Q: What does non-SCC DFTB (tight binding) give for the (100) surface of alpha-cristobalite SiO2 (space group P43212) (7.6 Å film)?
A: The γ_surf is 0.56 J m-2.
In the lab, SiO2 (amorphous) shows a mean surface energy of 0.26 J/m² (296 K, total surface energy, anhydrous, heat of solution).